FeUSi(010) surface (Pnma, no. 62), 3.8-Å-thick slab | r2SCAN | mean NN distance 2.141 Å | vertical distance between the film's topmost and bottommost nuclei 2.670 Å | minimum distance between any two atoms 2.024 Å
Ti4N3 (R-3m), (11-20) surface, 4.5 Å film | r2SCAN | mean NN distance 1.963 Å | vertical distance between the film's topmost and bottommost nuclei 2.961 Å | minimum distance between any two atoms 1.870 Å
CrInO2(11-20) surface (R-3m, no. 166), 4.5-Å-thick slab | r2SCAN | mean NN distance 1.992 Å | vertical distance between the film's topmost and bottommost nuclei 2.954 Å | minimum distance between any two atoms 1.887 Å
AgAuMg2(110) surface (Fm-3m, no. 225), 9.2-Å-thick slab | r2SCAN | mean NN distance 2.784 Å | vertical distance between the film's topmost and bottommost nuclei 7.018 Å | minimum distance between any two atoms 2.713 Å
Sr4Mg3, (110) film, about 9 Å thick, with Zn for the outermost Mg | PBEsol | mean NN distance 3.226 Å | height difference Δz between the highest and lowest atoms 6.087 Å | distance from a substituted site to the nearest host atom in the film 2.840 Å
Pb4SnSe5 (Immm), (100) surface, 8.6 Å film | r2SCAN | mean NN distance 2.818 Å | vertical distance between the film's topmost and bottommost nuclei 6.617 Å | minimum distance between any two atoms 2.741 Å
ScPtAgZn (F-43m), (110) surface, 4.5 Å film | r2SCAN | mean NN distance 2.632 Å | vertical distance between the film's topmost and bottommost nuclei 2.860 Å | minimum distance between any two atoms 2.583 Å
Ba3Sr (C2/m), (100) surface, 6.1 Å film | r2SCAN | mean NN distance 4.397 Å | vertical distance between the film's topmost and bottommost nuclei 3.955 Å | minimum distance between any two atoms 4.379 Å